the transition state of the gas-phase silylation MoOCl3 + Si2H6 → MoO(SiH3)Cl2 + SiH3Cl, doublet path by ωB97X-D3(BJ) -> breaking Mo–Cl bond length 2.40 Å, Mayer bond order of the breaking Mo–Cl bond 0.72, length of the breaking Si–Si bond 2.64 Å, Mayer BO (Si-Si, breaking) 0.43, forming Mo–Si bond length 2.61 Å, BO_Mayer(Mo–Si) of the forming bond 0.67
gas-phase reaction MoOCl4 + CH3OH → MoO(CH3O)Cl3 + HCl by ωB97X-D3(BJ) -> length of the reacting Mo–Cl bond in the first reactant 2.27 Å, Mayer bond order of the first reactant's reacting molybdenum–chlorine bond 1.09, Hirshfeld charge q_Mo in reactant 1 0.82 e, internuclear distance of the reacting H–O bond in the second reactant 0.96 Å, Mayer bond order (MBO) of the reactive H–O bond in the second reactant 0.98
post-abstraction complex for MoO2Cl2 + SiCl3 → MoO2Cl + SiCl4 (gas phase), S = 1/2 by ωB97X-D3(BJ) -> r_Mo–Cl (bond cleaved in the reaction) 2.53 Å, MBO(Mo–Cl) for the bond broken during the reaction 0.41, Si-Cl internuclear distance for the bond formed in going from reactants to products 2.10 Å, Mayer bond order for the silicon–chlorine bond established in the course of the reaction 0.97
gaseous MoCl2(CO)2⁺, doublet, cation of: dicarbonyldichloromolybdenum by ωB97X-D3(BJ) -> r(Mo-Cl) (center to ligand) 2.181 Å, r(Mo-C) (center to ligand) 2.059 Å, angle between two Mo–C bonds 96 degrees, minimum C-Mo-Cl angle 107 degrees, maximum C-Mo-Cl angle 108 degrees, angle between two Mo–Cl bonds 126 degrees
gas-phase TS connecting the reactants MoCl5 and Si(OH)(OSiH3)3 with the products Mo(OH)Cl4 and SiCl(OSiH3)3, doublet path; second reactant: a molecular model of a lone silanol; surface modeled: silica by ωB97X-D3(BJ) -> breaking Mo–Cl bond length 2.47 Å, Mayer bond order of the breaking Mo–Cl bond 0.66, breaking Si–O bond length 1.85 Å, Mayer bond order of the breaking Si–O bond 0.74, forming Mo–O bond length 2.04 Å, BO_Mayer(Mo–O) of the forming bond 0.55
gaseous MoCl2(NMe2)⁻, quintet, anion of: dichloro(dimethylamido)molybdenum by ωB97X-D3(BJ) -> r(Mo-Cl) (center to ligand) 2.430 Å, distance between Mo and N 2.013 Å, angle between two Mo–Cl bonds 151 degrees, minimum Cl-Mo-N angle 104 degrees, maximum Cl-Mo-N angle 105 degrees
gaseous MoCl2(OMe)⁻, quintet, anion of: dichloro(methoxo)molybdenum by ωB97X-D3(BJ) -> r(Mo-Cl) (center to ligand) 2.416 Å, distance between Mo and O 1.968 Å, angle between two Mo–Cl bonds 147 degrees, minimum Cl-Mo-O angle 96 degrees, maximum Cl-Mo-O angle 117 degrees
the reactant complex of the gas-phase ligand exchange MoO2Cl2 + AlH3 → MoH(O)2Cl + AlH2Cl, singlet by ωB97X-D3(BJ) -> r_Mo–Cl (bond cleaved in the reaction) 2.29 Å, MBO(Mo–Cl) for the bond broken during the reaction 1.05, r_Al–H (bond cleaved in the reaction) 1.82 Å, MBO(Al–H) for the bond broken during the reaction 0.30, Mo-H internuclear distance for the bond formed in going from reactants to products 1.80 Å, Mayer bond order for the molybdenum–hydrogen bond established in the course of the reaction 0.62